Relaxed structures from a DFT study of the reaction Si-CH3 + CH3OH → Si-OCH3 + CH4 of one molecule with one Si-CH3 bond in hydrogenated amorphous silicon carbide (SiC:H) with 42% H (modelled as Si40C44H60)

They can include metastable forms, forms that only their symmetry keeps from distorting, and reference structures, such as a clean host or a free molecule. Many lattices were held, and may come from another functional. Learned potentials proposed many of the starting structures, and made any amorphous part.

A cell of the film after the reaction, with the volatile product taken out (44 C, 60 H, 1 O and 40 Si atoms), relaxed in r2SCAN+rVV10:
145
Lattice="11.4474 0.0899 0.2457 0.0923 10.924 -0.1013 0.2457 -0.1011 11.2469" pbc="T T T"
H 2.886 6.406 0.048
Si 9.497 3.536 0.245
Si 8.465 6.533 0.169
C 1.862 2.645 0.277
Si 2.992 1.126 0.378
H 2.737 9.644 0.519
H 6.211 9.561 0.46
C 3.34 5.557 0.576
C 2.08 10.523 0.556
H 5.294 0.641 1.091
C 10.52 2.216 1.147
H 7.283 2.895 1.133
C 9.423 5.2 1.095
Si 5.116 6.012 1.053
C 8.554 8.238 1.058
Si 10.404 8.835 1.079
H 10.431 5.59 1.293
H 4.87 7.437 1.305
H 11.212 7.656 1.498
Si 9.465 0.714 1.624
C 4.424 1.078 1.598
H 2.85 5.538 1.563
Si 0.672 2.684 1.784
H 5.311 3.814 1.879
H 1.871 7.76 1.909
H 4.725 2.04 2.015
H 8.969 5.007 2.08
Si 1.109 10.586 2.127
H 3.421 8.58 2.23
C 10.721 10.287 2.248
H 7.037 10.147 2.251
H 4.183 0.411 2.436
H 0.615 4.033 2.407
C 5.537 4.754 2.407
H 7.169 1.229 2.486
H 6.623 4.733 2.568
C 2.457 8.298 2.666
H 5.416 8.279 2.704
Si 7.671 8.911 2.747
C 8.174 1.302 2.916
H 6.414 6.863 2.887
C 1.229 1.354 2.977
H 8.397 2.37 3.022
O 1.77 9.45 3.143
H 2.29 1.521 3.206
C 6.226 7.856 3.297
H 2.642 7.634 3.512
H 10.676 8.064 3.614
H 8.555 6.35 3.717
H 3.291 5.244 3.803
H 0.707 1.429 3.934
H 4.371 2.165 4.046
Si 10.426 9.48 3.952
H 7.816 3.703 4.14
Si 4.654 4.682 4.058
H 10.532 4.547 4.216
H 0.705 7.056 4.173
C 8.611 9.552 4.285
Si 8.208 0.579 4.665
H 10.481 1.658 4.671
H 5.001 10.063 4.704
C 4.511 2.942 4.803
C 8.672 6.434 4.806
Si 5.502 7.535 5.002
C 0.341 6.697 5.133
H 4.097 8.028 5.091
C 7.639 3.677 5.221
H 0.888 10.062 5.229
Si 10.371 5.609 5.262
C 5.513 5.725 5.352
C 9.76 1.525 5.483
H 1.924 2.306 5.509
H 1.138 6.129 5.617
Si 8.361 8.133 5.561
C 11.296 9.833 5.631
Si 6.099 2.679 5.748
Si 7.337 5.439 5.678
H 2.616 5.306 5.822
C 6.674 0.885 5.864
Si 5.783 10.161 5.973
Si 3.137 2.884 6.144
Si 9.143 3.173 6.215
C 6.6 8.388 6.238
H 8.133 10.123 6.371
Si 11.282 8.179 6.549
C 2.994 4.674 6.626
Si 10.25 0.185 6.726
C 10.191 4.718 6.914
Si 4.748 5.15 6.994
C 9.506 7.899 7.073
C 8.677 10.559 7.195
H 0.783 2.916 7.4
C 5.688 3.535 7.426
H 4.229 9.054 7.422
H 2.376 4.819 7.512
C 4.749 10.013 7.506
Si 7.476 1.069 7.57
C 7.549 5.831 7.558
H 1.6 7.048 7.61
H 3.988 10.771 7.644
C 8.409 2.68 7.781
C 0.888 7.851 7.836
H 2.834 1.073 7.933
C 3.35 2.031 7.857
Si 9.302 6.205 7.883
Si 6.512 7.423 7.937
H 1.498 8.743 8.033
H 3.947 7.202 8.116
Si 7.242 4.103 8.241
Si 11.389 4.075 8.23
C 4.844 6.581 8.235
Si 8.812 9.135 8.302
H 0.34 0.792 8.355
H 2.698 2.705 8.441
H 0.782 5.118 8.421
C 10.751 0.56 8.488
Si 5.03 2.342 8.725
Si 9.623 1.997 8.992
Si 5.822 10.105 9.048
C 6.39 0.952 9.105
H 2.042 10.267 9.094
C 7.204 8.757 9.214
H 4.795 6.182 9.257
H 2.636 4.4 9.563
C 9.855 6.484 9.734
Si 11.511 7.557 9.739
Si 10.129 10.243 9.746
C 10.777 3.197 9.852
H 10.348 5.526 9.976
H 4.923 9.828 10.198
H 3.783 0.863 10.257
Si 7.894 1.318 10.348
H 6.554 6.522 10.304
H 1.024 6.622 10.268
Si 1.23 10.424 10.332
C 4.976 3.247 10.389
Si 6.726 4.098 10.463
Si 0.493 1.893 10.62
C 11.35 9.193 10.645
Si 3.258 3.921 10.825
H 5.171 2.44 11.108
C 6.861 5.857 11.125
Si 7.791 9.235 11.098
C 8.871 10.831 11.123
C 7.892 2.915 11.349
